Simulation summary

GGA-PBEsol run on Ag4Zn4In3Ga in P3m1, #156 finished: bulk modulus K = 77 GPa
GGA-PBEsol run on ZrPbO4 in I4_1/a, #88 finished: bulk modulus K = 171 GPa